CH2CHCO/Ru(0001) adsorption system by rev-vdW-DF2 (remark: some starts fell apart, so it may be short-lived) → shortest bond from adsorbate C to surface Ru 2.08 Å, shortest bond from adsorbate H to surface Ru 1.93 Å, shortest bond from adsorbate O to surface Ru 2.08 Å, longest C-H bond length within the adsorbate 1.16 Å, C-C bond length within the adsorbate 1.45 Å, C-O bond length within the adsorbate 1.31 Å
isolated S⁰–Kr⁰ atom pair, lowest electronic state found, relative to the separate atoms by scalar-relativistic PBE0 (remark: not checked against measurements) → interaction energy (0.5 Å apart) 1155.3 eV, interaction energy (0.6 Å apart) 647.1 eV, interaction energy (0.7 Å apart) 395.1 eV, interaction energy (0.8 Å apart) 258.9 eV, interaction energy (0.9 Å apart) 174.2 eV, interaction energy (1 Å apart) 117.0 eV
a free-standing (0001) film of 10 cation layers cut from wurtzite (P63mc) AlN, bare by r2SCAN+rVV10 (remark: this method missed its lab check) → change from the bulk in the spacing between cation layers 7 and 8 (counted from the polarization's positive face) -0.8 %, change from the bulk in the spacing between cation layers 8 and 9 (counted from the polarization's positive face) -0.7 %, change from the bulk in the spacing between cation layers 9 and 10 (counted from the polarization's positive face) -1.0 %
polar orthorhombic (Pca21) Hf0.5Zr0.5O2, (001) film at 0% biaxial strain, one quasi-random Hf16Zr16O64 cell, uniform polarization reversal through the tetragonal structure by HSE06 on r2SCAN+rVV10 geometries (remark: not checked against measurements) → switching barrier 61.9 meV per formula unit
SiH3 adsorbed on Mo(111), 1.2 nm² cell by optB88-vdW//rev-vdW-DF2 (remark: lies above a mixture of thinner and denser layers in rev-vdW-DF2) → mean formation energy per adsorbate (1.7 per nm², against SiH4(g) and H2(g)) -2.45 eV, mean formation energy per adsorbate (2.5 per nm², against SiH4(g) and H2(g)) -2.53 eV, mean formation energy per adsorbate (3.3 per nm², against SiH4(g) and H2(g)) -2.60 eV, mean formation energy per adsorbate (4.2 per nm², against SiH4(g) and H2(g)) -2.62 eV
gaseous Ru(allyl)(CO)2, name: (allyl)dicarbonylruthenium by ωB97X-D3(BJ) → Hirshfeld charge on the Ru atom 0.28 e, Hirshfeld charge on the allyl ligand -0.11 e, Hirshfeld charge on each carbonyl ligand -0.09 e, Hirshfeld spin population on the Ru atom 0.98, Hirshfeld spin population on the allyl ligand 0.02, Hirshfeld spin population on each carbonyl ligand 0.00
4H-SiC (space group P63mc), Sn on C's site, 4H polytype, hexagonal (h) C site, neutral, 1e20 defects/cm³, averaged over directions by r2SCAN + T-matrix and Boltzmann transport (remark: this method missed its lab check) → reduction of the lattice thermal conductivity at 300 K 66 %, added thermal resistivity at 300 K 4.6 m K/kW
Mo atom dissolved interstitially in amorphous AlN, Fermi level at mid-gap by HSE06 on r2SCAN geometries (remark: not checked against measurements; a learned potential made the glass) → most stable charge state 1 e
monoclinic HfO2 (space group P21/c), Si on Hf's site next to interstitial O, charge -2, on the O site with 3 Hf at 2.04 to 2.14 Å, atom: O with 3 Hf at 2.03 to 2.32 Å and 4 O at 2.42 to 2.63 Å, part of the defect by PBEsol ΔSCF on r2SCAN geometries (remark: such values missed their lab check) → core-level O 1s binding-energy shift (relative to the mean over O's sites in the perfect crystal) -1.24 eV
Ga2O3 with an amorphous structure, Ga atom (bonded to 6 O at 1.90 to 2.09 Å) (the higher in coupling of 2 such), defect-free, quenched sample 1 by LAK on r2SCAN geometries (remark: such values missed their lab check; a learned potential made the glass) → quadrupole coupling C_Q of ⁷¹Ga 7.9 MHz
AbA/BcB/CaC/AcA-stacked 4-layer MoSe2, sites lettered from the bottom, anions in capitals by HSE06 on r2SCAN+rVV10 geometries (remark: not checked against measurements) → calculated band gap 1.5 eV
reaction ScCp2Cl* + H* → ScCpCl* + CpH* on Al/Sc-terminated Al3Sc(111) by rev-vdW-DF2 (remark: DFT didn't follow the whole path; an earlier saddle may be higher) → Sc-C distance in the transition state (breaking bond) 3.25 Å, C-H distance in the transition state (forming bond) 1.41 Å, magnitude of the transition state's imaginary frequency (rigid slab) 853 cm-1, net Bader charge on the adsorbate in the transition state -1.15 e, zero-point correction to the forward barrier -0.09 eV
hydroxylated α-cristobalite SiO2(101) (single silanols, 4.9 OH/nm²), Ti atom (bonded to 4 I, and to O of the surface) of intact adsorbed TiI4, coverage 0.61 per nm² by r2SCAN ΔSCF on r2SCAN+rVV10 geometries (remark: its lab check passed, but had no case like this; its calibration, in a metal, may not carry over; less sure for a transition metal in a compound) → core-level Ti 2p3/2 binding energy (from the vacuum level of the adsorbate-free surface, calibrated to one measured line) 462.66 eV
Ru2Al3 (space group I4/mmm), randomly placed Al vacancies, 12.0 per 100 lattice sites, or 20% of the Al sites by PBEsol (remark: the lattice partly rebuilt itself on relaxing; a cell changed shape, which a film might not allow; not fully relaxed) → typical distance from Ru to the nearest Ru 2.77 Å, typical distance from Ru to the nearest Al 2.48 Å, typical distance from Al to the nearest Al 2.64 Å
the gas-phase ion-pair formation e⁻ + AlH2(NMe2) → AlH2⁺ + NMe2⁻ + e⁻ by ωB97M-V//ωB97X-D3(BJ) (remark: not checked against measurements) → thermochemical threshold energy at 0 K 10.62 eV
Cu2O(100) with 5.6 bridging OH per nm² (a model of copper's native oxide), reaction O-H* + MoO2Br2 → O-MoO2Br* + HBr, 1.43 nm² cell, gas at 10 Pa by transition-state theory on HSE06-D3(BJ)//r2SCAN+rVV10 (remark: r2SCAN+rVV10 missed its lab check on sticking probabilities; an electron probably moves on adsorption; the path was followed in a higher electronic state) → Arrhenius activation energy of the reaction from the adsorbed state (250 °C) 0.65 eV, log10 of the rate constant of the reaction from the adsorbed state in s⁻¹ (250 °C) 6.7